We ran DFT-r2SCAN on LaIrGe3 (space group I4mm) (+1% (001) biaxial strain) and found that its density of states within about 0.2 eV of the Fermi level is 0.301 states/eV per atom, its energy relative to the unstrained cell is 2.209 meV/atom and its mean in-plane stress, positive in tension is 1.849 GPa.
We ran DFT-PBEsol on HfZn (space group Pm-3m) and found that its volume is 17.3 Å³ per atom.
When MgY2Te4 (space group P-6m2) is calculated with DFT-PBE, the hole mass (harmonic mean over directions) is 0.722 m_e, the shear modulus (Hill average) is 4.73 GPa, the Young's modulus (Hill average) is 13.55 GPa, the elastic constant C11 is 36.35 GPa and the elastic constant C12 is 34.35 GPa.
We ran DFT-PBEsol on Ni3Ag3Sn2 (space group Pm) and found that its density of states within about 0.2 eV of the Fermi level is 0.516 states/eV per atom.
When AgPt2BiO4 (space group I4/mmm) is calculated with MACE-MPA-0 (machine-learned potential), the volume is 13.9 Å³ per atom.
We ran DFT-PBEsol on KPbCl3 (space group Pm-3m) (remark: without LO-TO splitting) and found that its highest zone-center phonon frequency is 138 cm⁻¹.
We ran HSE06@PBE on KNaHI (space group P4mm) and found that its calculated band gap is 4.46 eV.
When Sn3GeSi2N8 (space group Pm) is calculated with PBE0@PBE, the calculated band gap is 3.13 eV.
When SnGe4Si (space group P2_1) is calculated with DFT-PBEsol, the volume is 23.9 Å³ per atom.
When In2Al2P3Sb (space group Amm2) is calculated with DFT-PBEsol, the calculated band gap is 0.00 eV.
When Sn4Ge4Se7Te (space group Pm) (+1% axial strain in the [100] direction) is calculated with rVV10, the volume is 27.8 Å³ per atom.
We ran HSE06@PBE on anatase-type SnO2 (space group I41/amd) and found that its calculated smallest direct gap is 3.662 eV. As measured, SnO2 (P42/mnm) has a band gap of 3.5 eV (n-type electrode).
We ran rev-vdW-DF2 on PbGeBr6 (space group P312) and found that its formation energy is -0.82 eV per atom.
We ran DFT-PBEsol on InBPAs (space group R3m) and found that its shear modulus (Hill average) is 45.30 GPa, its Young's modulus (Hill average) is 114.8 GPa, its elastic constant C11 is 128.7 GPa, its elastic constant C12 is 45.42 GPa, its elastic constant C13 is 49.15 GPa and its elastic constant C33 is 212.6 GPa.
When CoPtNi2 (space group Pmmm) is calculated with WC, the calculated band gap is 0.00 eV.
We ran HSE06@PBE on Cd4ZnSeS4 (space group Cm) (-1.2% axial strain in the [010] direction) and found that its calculated band gap is 1.90 eV.
When HfSiC2 (space group P6_3mc) is calculated with DFT-PBEsol, the lattice constant a is 3.280 Å, the lattice constant c is 11.11 Å, the density is 7.396 g/cm³ and the mean distance to the nearest neighbour is 1.963 Å.
When SnGe (space group Pmma) (under 6 GPa) is calculated with DFT-PBEsol, the lattice constant a is 4.157 Å, the lattice constant b is 4.195 Å, the lattice constant c is 5.965 Å, the density is 6.108 g/cm³, the mean distance to the nearest neighbour is 2.506 Å and the shortest distance from Sn to another atom is 2.566 Å.
We ran DFT-HSE06 on an ultrathin sheet of carbon (remark: doubtful) and found that its work function is 4.27 eV.
We ran MACE-MPA-0 (machine-learned potential) on EuCO3 (space group R3m) (remark: without LO-TO splitting) and found that its highest zone-center phonon frequency is 1405 cm⁻¹.
When InPbSe (space group R-3m) is calculated with DFT (LDA) (remark: doubtful: it relaxed to a cell whose proportions differ from the given one's by over 8%), the bulk modulus is 34 GPa.
When Mg5Zn2O7 (space group R-3m) (-0.75% uniaxial strain along [11-20]) is calculated with optB88-vdW, the mean electron effective mass is 0.34 electron masses.
We ran DFT-PBEsol on Cs2PbSnCl6 (space group P4/m) and found that its volume is 33.6 Å³ per atom.
When CaZrO3 (space group P3m1) (+2% biaxial strain in the (0001) plane) is calculated with rigid-ion Morse (force field), the energy relative to the unstrained cell is 10.70 meV/atom and the mean in-plane stress, positive in tension is 6.360 GPa.